Calculated properties

crystal, system, method, remark, result
β-Si3N4(10-10) surface with 4.5 NH2 and 4.5 NH groups per nm², "surface N atom (bonded to 2 H and Si, and to Al of the adsorbate; donating 2 H bonds to N; 0.1 Å above the adsorbate-free surface's top heavy atom) beside intact adsorbed AlMe3, adsorbed at a surface density of 0.76 × 10¹⁴ per cm²", r²SCAN+rVV10, -, r(N-H) 1.03 Å; r(N-Si) 1.78 Å; d(N–Al_ads) 2.03 Å; min. donated HB length (H···N) 1.97 Å
a-InGaZnO4 (6.9 OH/nm²), "N atom (bonded to H, C and Si, and to Ga of the surface) of intact adsorbed SiH2(NHtBu)2, adsorbed at a surface density of 0.43 × 10¹⁴ per cm²", r²SCAN+rVV10, "one small patch, and a learned potential made the glass; the surface is metastable, as it has a lower form; a bond of the surface opens", r(N-H) 1.02 Å; r(N-C) 1.52 Å; r(N-Si) 1.95 Å; r(N_ads–Ga_surf) 1.98 Å; height above the topmost non-hydrogen atom of the adsorbate-free surface 0.8 Å
bare Ta(110), "N atom (in H3N2; bonded to H and N, and to 2 Ta of the surface) of the adsorbed product of the step N2H4 → NHNH2* + H* (N2H4 dissociates at a bond to H), coverage 0.81 per nm²", r²SCAN+rVV10, the product may have lower forms, r(N-H) 1.02 Å; N-N bond distance 1.47 Å; shortest adsorbate–surface N–Ta distance 2.20 Å; longest adsorbate–surface N–Ta bond 2.22 Å; height above the topmost non-hydrogen atom of the adsorbate-free surface 1.7 Å